crystal	case	theory	remark	result
amorphous SiO2 sandwiched between Mo(110) electrodes with 1.8 additional O atoms/nm²	Mo atom (bonded to 1 O at 2.38 Å, 1 B at 2.44 Å and 9 Mo at 2.61 to 3.19 Å; bonded to the added B; in the electrode's outer plane) at interstitial B (1.7 Å into the amorphous SiO2 from the electrode's outer plane) in a stack	r²SCAN ΔSCF	atoms' shifts narrowly missed their lab check; one small model of the interface; the stack has a lower, rebuilt form; includes a wider rearrangement of the stack	core-level Mo 3d5/2 binding energy (from the Fermi level, calibrated to one measured line) 227.98 eV; core-level Mo 3d binding-energy shift (relative to the mean line inside the electrode without the defect) -0.09 eV
Mo(110), with half a layer of O in threefold hollows (2×1)	surface Mo atom (bonded to 2 O and 10 Mo, and to O of the adsorbate; 1.1 Å below the adsorbate-free surface's top heavy atom) beside reacted dicobalt hexacarbonyl tert-butylacetylene (rearranged), coverage 0.55 per nm²	r²SCAN ΔSCF on r²SCAN+rVV10 geometries	its lab check passed, but had no case like this; other products may be lower	core-level Mo 3d5/2 binding energy (from the Fermi level, calibrated to one measured line) 228.41 eV; core-level Mo 3d5/2 binding-energy shift (relative to the substrate's own line) 0.51 eV; initial-state part of the Mo 3d5/2 shift (relative to the substrate's own line) 0.60 eV; final-state (screening) part of the Mo 3d5/2 shift (relative to the substrate's own line) -0.09 eV
bare anatase TiO2(101)	Mo atom (bonded to 6 C) of intact adsorbed Mo(CO)6, coverage 0.86 per nm²	HSE06 ΔSCF on r²SCAN+rVV10 geometries	its lab check passed, but had no case like this; its calibration, in a metal, may not carry over; less sure for a transition metal in a compound	core-level Mo 3d5/2 binding energy (from the vacuum level of the adsorbate-free surface, calibrated to one measured line) 234.66 eV
α-cristobalite SiO2(101) surface with 4.9 single silanol groups per nm²	Mo atom (bonded to 5 Cl, and to O of the surface) of intact adsorbed MoCl5, adsorbed at an areal density of 0.61/nm²	r²SCAN ΔSCF on r²SCAN+rVV10 geometries	its lab check passed, but had no case like this; its calibration, in a metal, may not carry over; about the mean of a spin-split line; less sure for a transition metal in a compound	core-level Mo 3d5/2 binding energy (from the vacuum level of the adsorbate-free surface, calibrated to one measured line) 238.26 eV
bare Ti(0001)	Mo atom (in C4MoO4; bonded to 4 C, and to 2 Ti of the surface) of reacted Mo(CO)6 (split into C4MoO4 (on Ti), C (on Ti), O (on Ti) and CO (on Ti)), coverage 0.84 per nm²	RPBE ΔSCF on r²SCAN+rVV10 geometries	its lab check passed, but had no case like this; its calibration, in a metal, may not carry over; other products may be lower; less sure for a transition metal in a compound	core-level Mo 3d5/2 binding energy (from the Fermi level, calibrated to one measured line) 227.81 eV
fluorinated (110)-oriented rutile SnO2 with surface F densities of 4.7 nm⁻² (terminal) and 4.7 nm⁻² (bridging)	Mo atom (in Cl2MoO2; bonded to 2 O and 2 Cl, and to 2 F of the surface) of reacted MoO2Cl2 (turned into Cl2FMoO2 (with F from the slab, on F and Sn)), adsorbed at an areal density of 0.78/nm²	PBEsol ΔSCF on r²SCAN+rVV10 geometries	its lab check passed, but had no case like this; its calibration, in a metal, may not carry over; other products may be lower; functionals disagree widely; less sure for a transition metal in a compound	core-level Mo 3d5/2 binding energy (from the vacuum level of the adsorbate-free surface, calibrated to one measured line) 238.85 eV
bare CoSi2(111), ending in a Si-Co-Si trilayer	Mo atom (in Cl2MoO; bonded to O and 2 Cl, and to 3 Si and 2 Co of the surface) of reacted MoOCl4 (split into Cl2MoO (on Co and Si), Cl (on Si) and Cl (on Co and Si)), coverage 0.91 per nm²	r²SCAN ΔSCF on r²SCAN+rVV10 geometries	its lab check passed, but had no case like this; its calibration, in a metal, may not carry over; other products may be lower; less sure for a transition metal in a compound	core-level Mo 3d5/2 binding energy (from the Fermi level, calibrated to one measured line) 228.43 eV
hydroxylated monoclinic HfO2(-111), with 2.3 terminal OH and 2.3 bridging OH per nm²	Mo atom (in MoO2; bonded to 2 O, and to 3 O of the surface) of the adsorbed product of the step O-H* + O-MoO2Cl* → (O)2MoO2* + HCl (earlier: MoO2Cl2 binds at O-H and loses Cl as HCl), coverage 0.76 per nm²	r²SCAN ΔSCF on r²SCAN+rVV10 geometries	its lab check passed, but had no case like this; its calibration, in a metal, may not carry over; the product may have lower forms; functionals disagree widely; less sure for a transition metal in a compound	core-level Mo 3d5/2 binding energy (from the vacuum level of the adsorbate-free surface, calibrated to one measured line) 237.00 eV
clean Ni(111) surface	Mo atom (in ClMoO2; bonded to 2 O and Cl, and to Ni of the surface) of reacted MoO2Cl2 (split into ClMoO2 (on Ni) and Cl (on Ni)), adsorbed at an areal density of 1.20/nm²	RPBE ΔSCF on r²SCAN+rVV10 geometries	its lab check passed, but had no case like this; its calibration, in a metal, may not carry over; other products may be lower; less sure for a transition metal in a compound	core-level Mo 3d5/2 binding energy (from the Fermi level, calibrated to one measured line) 229.30 eV
amorphous Al2O3 with 7.2 OH per nm²	Mo atom (in a molecule with no bond to the surface; bonded to 12 C) of intact adsorbed Mo(C6H6)2, coverage 0.90 per nm²	r²SCAN ΔSCF on r²SCAN+rVV10 geometries	its lab check passed, but had no case like this; one small patch, and a learned potential made the glass; the surface is metastable, as it has a lower form; its calibration, in a metal, may not carry over; less sure for a transition metal in a compound	core-level Mo 3d5/2 binding energy (from the vacuum level of the adsorbate-free surface, calibrated to one measured line) 231.91 eV